1. ScPd2Pb in Fm-3m: DFT (r2SCAN) formation energy -0.69 eV/atom